Computed values

Q: What does DFT-HSE06 give for vanadium on the Ga site in CuAu-I GaAlAs2 (atomically ordered alloy)?
A: The distance from the V atom to its nearest neighbour, As (charge -1) is 2.51 Å and the displacement of the V atom from the lattice site (charge -1) is 0.13 Å.